Simulation summary

crystal  space group  system  method  remark  result
Ti2Ru3As2  No. 160  electron transport  r²SCAN with spin–orbit coupling  The undoped crystal's own electrons and holes change the coefficient by 10 μV/K or more up to 10¹⁹ per cm³ at 600 K and up to 10²⁰ at 900 K, and the second set's often at heavier doping and lower temperature too. Those values, of which some even have their sign reversed, hang on the gap, and on giving electrons and holes the same relaxation time. r2SCAN usually makes a gap too narrow. HSE06 gives these bands a gap of 0.86 eV  Seebeck coefficient at 900 K (doping 1e+18 per cm³) 130 μV/K; Seebeck coefficient at 900 K (doping 1e+19 per cm³) -55 μV/K; Seebeck coefficient at 900 K (doping 1e+20 per cm³) -371 μV/K; Seebeck coefficient at 900 K (doping 1e+21 per cm³) -206 μV/K
MgTi2O2(PO4)2  P21/c  electrons  r²SCAN with spin–orbit coupling  The electrons are so heavy that they may hop rather than move in bands, which the calculation assumes  Seebeck coefficient at 900 K (doping 1e+18 per cm³) -807 μV/K; Seebeck coefficient at 900 K (doping 1e+19 per cm³) -608 μV/K; Seebeck coefficient at 900 K (doping 1e+20 per cm³) -410 μV/K; Seebeck coefficient at 900 K (doping 1e+21 per cm³) -213 μV/K
Ag3Ga3SiSe8  P-4  holes  r²SCAN with spin–orbit coupling  -  Seebeck coefficient at 900 K (doping 1e+18 per cm³) 739 μV/K; Seebeck coefficient at 900 K (doping 1e+19 per cm³) 541 μV/K; Seebeck coefficient at 900 K (doping 1e+20 per cm³) 343 μV/K; Seebeck coefficient at 900 K (doping 1e+21 per cm³) 145 μV/K
hydroxylborite (Mg3(BO3)(OH)3)  -  electron transport  r²SCAN with spin–orbit coupling  -  Seebeck coefficient at 900 K (doping 1e+18 per cm³) -609 μV/K; Seebeck coefficient at 900 K (doping 1e+19 per cm³) -412 μV/K; Seebeck coefficient at 900 K (doping 1e+20 per cm³) -221 μV/K; Seebeck coefficient at 900 K (doping 1e+21 per cm³) -66 μV/K
AgSnAsTe3  No. 11  p-type carriers  HSE06 with spin–orbit coupling  -  Seebeck coefficient at 900 K (doping 1e+18 per cm³) -93 μV/K; Seebeck coefficient at 900 K (doping 1e+19 per cm³) 122 μV/K; Seebeck coefficient at 900 K (doping 1e+20 per cm³) 274 μV/K; Seebeck coefficient at 900 K (doping 1e+21 per cm³) 108 μV/K
CsTh2(PO4)3  C2/c  electrons  HSE06 with spin–orbit coupling  The electrons are so heavy that they may hop rather than move in bands, which the calculation assumes  Seebeck coefficient at 900 K (doping 1e+18 per cm³) -848 μV/K; Seebeck coefficient at 900 K (doping 1e+19 per cm³) -650 μV/K; Seebeck coefficient at 900 K (doping 1e+20 per cm³) -451 μV/K; Seebeck coefficient at 900 K (doping 1e+21 per cm³) -250 μV/K
VN (vanadium nitride)  No. 109  p-type carriers  r²SCAN with spin–orbit coupling  The undoped crystal's own electrons and holes change the coefficient by 10 μV/K or more up to 10¹⁹ per cm³ at 300 K, up to 10²⁰ at 600 K and up to 10²⁰ at 900 K, and the second set's often at heavier doping and lower temperature too. Those values hang on the gap, and on giving electrons and holes the same relaxation time. r2SCAN usually makes a gap too narrow. HSE06 gives these bands a gap of 0.34 eV  Seebeck coefficient at 900 K (doping 1e+18 per cm³) 35 μV/K; Seebeck coefficient at 900 K (doping 1e+19 per cm³) 40 μV/K; Seebeck coefficient at 900 K (doping 1e+20 per cm³) 87 μV/K; Seebeck coefficient at 900 K (doping 1e+21 per cm³) 105 μV/K
KGaH4 (potassium gallium hydride)  No. 62  electron transport  r²SCAN with spin–orbit coupling  -  Seebeck coefficient at 900 K (doping 1e+18 per cm³) -761 μV/K; Seebeck coefficient at 900 K (doping 1e+19 per cm³) -562 μV/K; Seebeck coefficient at 900 K (doping 1e+20 per cm³) -364 μV/K; Seebeck coefficient at 900 K (doping 1e+21 per cm³) -168 μV/K
BiCuO2  No. 12  electron transport  r²SCAN with spin–orbit coupling  The undoped crystal's own electrons and holes change the coefficient by 10 μV/K or more up to 10¹⁸ per cm³ at 900 K, and the second set's often at heavier doping and lower temperature too. Those values hang on the gap, and on giving electrons and holes the same relaxation time. r2SCAN usually makes a gap too narrow. HSE06 gives these bands a gap of 1.86 eV  Seebeck coefficient at 900 K (doping 1e+18 per cm³) -477 μV/K; Seebeck coefficient at 900 K (doping 1e+19 per cm³) -333 μV/K; Seebeck coefficient at 900 K (doping 1e+20 per cm³) -154 μV/K
BiSiTe3  No. 162  p-type carriers  r²SCAN with spin–orbit coupling  The undoped crystal's own electrons and holes change the coefficient by 10 μV/K or more up to 10¹⁹ per cm³ at 600 K and up to 10¹⁹ at 900 K, and the second set's often at heavier doping and lower temperature too. Those values, of which some even have their sign reversed, hang on the gap, and on giving electrons and holes the same relaxation time. r2SCAN usually makes a gap too narrow. HSE06 gives these bands a gap of 0.34 eV  Seebeck coefficient at 900 K (doping 1e+18 per cm³) -39 μV/K; Seebeck coefficient at 900 K (doping 1e+19 per cm³) 154 μV/K; Seebeck coefficient at 900 K (doping 1e+20 per cm³) 240 μV/K; Seebeck coefficient at 900 K (doping 1e+21 per cm³) 100 μV/K
monazite-type strontium selenate  -  p-type carriers  r²SCAN with spin–orbit coupling  The holes are so heavy that they may hop rather than move in bands, which the calculation assumes  Seebeck coefficient at 900 K (doping 1e+18 per cm³) 859 μV/K; Seebeck coefficient at 900 K (doping 1e+19 per cm³) 661 μV/K; Seebeck coefficient at 900 K (doping 1e+20 per cm³) 462 μV/K; Seebeck coefficient at 900 K (doping 1e+21 per cm³) 264 μV/K
orthorhombic potassium calcium fluoride  No. 62  p-type carriers  HSE06 with spin–orbit coupling  The holes are so heavy that they may hop rather than move in bands, which the calculation assumes  Seebeck coefficient at 900 K (doping 1e+18 per cm³) 976 μV/K; Seebeck coefficient at 900 K (doping 1e+19 per cm³) 778 μV/K; Seebeck coefficient at 900 K (doping 1e+20 per cm³) 580 μV/K; Seebeck coefficient at 900 K (doping 1e+21 per cm³) 382 μV/K